Calculated properties

Compound  Symmetry  Case  Method  Remark  Result
GaZn₃Ca₂Ge₄  C222, #21  mercury incorporated on the zinc sublattice (HgZn) (4-fold site), 1 in 9  GGA-PBEsol  doubtful: it relaxed to a cell whose proportions differ from the given one's by over 8%  density of states within about 0.4 eV of the Fermi level 0.242 states/eV per atom
TaHf₂S₄Se₂  P-3m1, #164  tellurium incorporated on the sulfur sublattice (TeS) (site 1 of 2), 6.25% Te  r2SCAN+D3(BJ)  doubtful: the k-mesh, or the interpolation on it, may be too coarse  density of states within about 0.4 eV of the Fermi level 0.254 states/eV per atom
Al₃Zr₂Sc  Imma, #74  -  HSE  -  calculated band gap 0.0 eV
MoV₂Nb  P4/mmm, #123  -  r²SCAN  -  density of states within about 0.2 eV of the Fermi level 1.302 states/eV per atom; mean Fermi velocity 4.008 10⁵ m/s